According to PBEsol, diffusion of the Al vacancy along the Σ7 (321)[-111] symmetric tilt grain boundary in CsCl-type RuAl (remark: not checked against measurements) has a migration barrier (along [-111]) of 2.75 eV and a migration barrier (along [1-45]) of 2.97 eV. At the LAK ΔSCF on r2SCAN geometries level, a Zn atom (neighbours O at 1.96, 1.97, 1.99 and 2.02 Å; nearest metal In at 2.96 Å; 2.57 Å from the defect) at interstitial H (charge +1; as a hydroxyl; nearest metals Zn at 2.6 Å, Zn at 2.6 Å and In at 3.1 Å) in low-density a-InGaZnO4 (ρ = 4.75 g/cm³) (remark: not checked against measurements; a learned potential made the glass; without the cell's charged background, about 0.2 eV higher per unit of positive charge) shows a core-level Zn 2p binding-energy shift (relative to its element's mean in the defect-free film) of -0.20 eV.